[LAK on r2SCAN geometries] a-InGaZnO (In:Ga:Zn = 3:2:1), In atom (bonded to 5 O and 1 H; to 6 O without the defect; 1.95 Å from the defect) at an O vacancy holding one H (charge -1; as H on metal; the missing O was bonded to 2 In and 1 Ga; nearest metals In at 1.9 Å, In at 2.1 Å, Ga at 2.4 Å, Ga at 3.3 Å and Ga at 3.4 Å) (remark: such values missed their lab check, which had only other elements; a learned potential made the glass; it may ionize in a larger cell; metals trap two of the electrons, and in HSE06 such forms are almost never as stable as charge +1): ¹¹⁵In quadrupolar coupling constant C_Q = 88 MHz
[LAK on r2SCAN geometries] a-InGaZnO (In:Ga:Zn = 2:3:1), In atom (bonded to 6 O; to 5 O without the defect; 2.96 Å from the defect) at interstitial H (charge -1; as a hydroxyl; nearest metals Ga at 2.5 Å, In at 2.7 Å, In at 2.8 Å, In at 3.0 Å and Ga at 3.0 Å) (remark: such values missed their lab check, which had only other elements; a learned potential made the glass; it may ionize in a larger cell; metals trap two of the electrons, and in HSE06 such forms are almost never as stable as charge +1; the sign means little, as η is near 1): ¹¹⁵In quadrupolar coupling constant C_Q = -159 MHz
[LAK on r2SCAN geometries] amorphous oxide of In and Ga in the atomic ratio 3:1, In atom (bonded to 5 O and 1 H; to 5 O without the defect; 1.81 Å from the defect) at an O vacancy holding two H (charge 0; as two H on metals; the missing O was bonded to 3 In and 1 Ga; nearest metals Ga at 2.1 Å, In at 2.2 Å, In at 2.2 Å, In at 2.3 Å and In at 3.6 Å) (remark: such values missed their lab check, which had only other elements; a learned potential made the glass): ¹¹⁵In quadrupolar coupling constant C_Q = 274 MHz
[LAK on r2SCAN geometries] amorphous oxide of In and Ga in the atomic ratio 2:1, In atom (bonded to 5 O; to 6 O without the defect; 3.40 Å from the defect) at an O vacancy with one H 2.6 Å away (charge -1; as H on metal; the missing O was bonded to 2 In and 1 Ga; the metals nearest to the vacant site are In at 1.4 Å, In at 1.9 Å, Ga at 2.2 Å, In at 3.4 Å and In at 3.4 Å) (remark: such values missed their lab check, which had only other elements; a learned potential made the glass; metals trap two of the electrons, and in HSE06 such forms are almost never as stable as charge +1): ¹¹⁵In quadrupolar coupling constant C_Q = -259 MHz
[r2SCAN] amorphous oxide of In and Zn in the atomic ratio 5:1, In atom (bonded to 6 O; 3.64 Å from the defect) (the higher in coupling of 2 such) at an O vacancy (charge 0; the missing O was bonded to 3 In; nearest metals In at 1.6 Å, In at 1.9 Å, In at 2.1 Å, In at 3.6 Å and In at 3.6 Å) (remark: such values missed their lab check, which had only other elements; a learned potential made the glass): ¹¹⁵In quadrupolar coupling constant C_Q = 177 MHz, quadrupole asymmetry parameter η = 0.82